Calculated properties

| crystal | space group | system | method | remark | result |
|---|---|---|---|---|---|
| Pb₇S₃Se₄ | #12 | - | PET-OMAD-S (machine-learned potential) | - | V/N 27.2 Å³ per atom |
| Ge₃SSeTe | #8 | - | HSE06 | - | theoretical lowest direct bandgap 0.567 eV |
| PdNiGe | #129 | Mn_{Ni}, 1 in 8 | vdW-DF | - | N(E) within ~0.4 eV of EF 0.333 states/eV per atom; spin polarization around the Fermi energy -37.46 %; total spin magnetic moment of the cell 2.53 μB; maximum spin magnetic moment on a single atom 2.534 μB |
| TiSnS₃Se | - | neutral Sn_{Ti} (next to 4 S and 2 Se) in a sheet, 36-atom cell | HSE12s | doubtful | EA 5.35 eV |
| Al₂Ge₂O₇ | #11 | neutral v_{O} (site 5 of 5), 44-atom cell | r²SCAN | - | theoretical largest energy gap near the Fermi level 2.687 eV; theoretical ε(lowest unoccupied) − ε(highest occupied) 2.687 eV |
| Ca₅Ga₂Al | #69 | neutral v_{Ca} (8-fold site), 32-atom cell, from the pure elements | SevenNet-l3i5 (machine-learned potential) | - | defect formation energy 1.63 eV |
| Y₅AuSe₄ | #87 | - | SevenNet-l3i5 (machine-learned potential) | - | V/N 25.0 Å³ per atom |
| Pt₆Cu₅As (001) surface | #71 | 17.6 Å film | BEEF-vdW | - | theoretical band gap 0.00 eV |
| NbFe2 | Fd-3m | - | r²SCAN | - | a-axis length 6.896 Å |
| CaAuAl | P-62m | - | LDA | doubtful: it includes the strain energy of another functional's geometry | ΔHf -0.72 eV per atom |
| HfTi3Al2C2 | P3m1 | Nb substituting for Ti (site 3 of 3), 1 in 12 | HSE06 | - | substitutional energy 0.18 eV |
| Pt₆AgIn | #123 | Li_{Ag}, 1 in 4 | SevenNet-0 (machine-learned potential) | - | substitutional energy -1.69 eV |
| Bi₅SbS₂Te₇ | #8 | isolated sheet, 2 layers | HISS | doubtful | EA 4.49 eV |
| BaSr₂Pd (001) surface | #63 | 5.2 Å film | PBEsol | - | surface energy per unit area 0.43 J/m2 |
| Zr₂Co₂Cu (101) surface | #127 | 12.2 Å film | HSE06 | - | N(E) within ~0.2 eV of EF 0.539 states/eV per atom |
| Ta2Pd | Fmmm | - | r²SCAN | - | a-axis length 3.642 Å; b lattice parameter 4.291 Å; c-axis length 12.86 Å; theoretical density 15.48 g/cm3; avg. NN distance rNN 2.779 Å; minimum interatomic distance 2.779 Å |
| W₃TaNb₂Pt₆ | #12 | - | r²SCAN | - | average distance d_avg from Nb to the 12 nearest atoms 2.814 Å; average distance d_avg from Ta to the 12 nearest atoms 2.814 Å |
| Sr₂Ir₄InSb₃ | #115 | neutral v_{Ir} (site 3 of 3), 40-atom cell | r2SCAN+SOC | - | N(E) within ~0.4 eV of EF 0.521 states/eV per atom |
| LaYRu2Zn | Cm | Hf substituting for Y, 1 in 6 | HSE06 | - | substitutional energy 0.19 eV |
| Pd2Te3 | R-3c | Br substituting for Te, 1 in 18 | optB88-vdW | doubtful: it includes the strain energy of another functional's geometry | substitutional energy -0.38 eV |
| RhAl₂ (10-10) surface | #189 | 6.1 Å film | HSE06 | - | workfunction 4.66 eV |
| Ca₃Ag₂ (100) surface | #127 | 4.0 Å film | r2SCAN+SOC | - | workfunction 2.73 eV |
| LaZn₃N₃ | #194 | Al_{Zn} (4-fold site), 1 in 18 | r²SCAN | - | a-axis length 3.479 Å; c-axis length 17.70 Å; mean dopant–neighbour distance over the 4 closest atoms 1.952 Å; volumetric strain based on volume per atom -0.671 % |
| silver indium diselenide (AgInSe₂) | #33 | (100) face, 14.6 Å film | r²SCAN | - | EA 4.83 eV |